Simulation summary

Calculations on MoPO4 in Pnma with r²SCAN yield a shear modulus of 74 GPa and a Young's modulus of 185 GPa.

With r²SCAN, we obtain for CuHgF$_{7}$ in No. 15 a shear modulus of 9 GPa and a Young's modulus of 24 GPa.

Calculations on K$_{2}$SeI$_{6}$ in No. 87 with r²SCAN+rVV10 yield a shear modulus of 6 GPa and a Young's modulus of 17 GPa.

With r²SCAN+U, we obtain for SrGdMnFeO$_{6}$ in No. 4 a shear modulus of 97 GPa and a Young's modulus of 246 GPa.

Calculations on Ti$_{4}$Mn$_{6}$AlGe in No. 164 with r²SCAN yield a shear modulus of 83 GPa and a Young's modulus of 188 GPa.

Calculations on MnFeF6 in C2/c with r²SCAN+U yield a shear modulus of 33 GPa and a Young's modulus of 71 GPa.

Calculations on Ti$_{4}$Mn$_{2}$SiC$_{5}$ in No. 194 with r²SCAN yield a shear modulus of 139 GPa and a Young's modulus of 346 GPa.

Calculations on Hf$_{2}$TeSe in No. 187 with r²SCAN yield a shear modulus of 71 GPa and a Young's modulus of 178 GPa.

With r²SCAN, we obtain for SrCa2Fe2O5Cl2 in I4/mmm a shear modulus of 46 GPa and a Young's modulus of 114 GPa.

Calculations on ZnCo3Fe7GeO16 in Cm with r²SCAN+U yield a shear modulus of 67 GPa and a Young's modulus of 178 GPa.

With r²SCAN+U, we obtain for Cr2TcO6 in P42/mnm a shear modulus of 117 GPa and a Young's modulus of 301 GPa.

Calculations on CoNi$_{3}$Be$_{4}$ in No. 65 with r²SCAN yield a shear modulus of 140 GPa and a Young's modulus of 343 GPa.

With r²SCAN+rVV10, we obtain for C$_{13}$Sb$_{2}$H$_{2}$Br$_{6}$ in No. 2 a shear modulus of 15 GPa and a Young's modulus of 38 GPa.

Calculations on WMo2N6 in R32 with r²SCAN yield a shear modulus of 225 GPa and a Young's modulus of 559 GPa.

Calculations on NiPd5Tl2H2 in P4/mmm with GGA-PBEsol yield a shear modulus of 56 GPa and a Young's modulus of 151 GPa.

With r²SCAN, we obtain for modified-fluorite ruthenia (spin-paired calculation) a shear modulus of 164 GPa and a Young's modulus of 418 GPa.